According to PBEsol, AgHg2AlO4 (space group I-42m) has a density of states within about 0.2 eV of the Fermi level of 0.298 states/eV per atom.